ScGaO3 (space group C2/m) by r²SCANh → calculated band gap 5.14 eV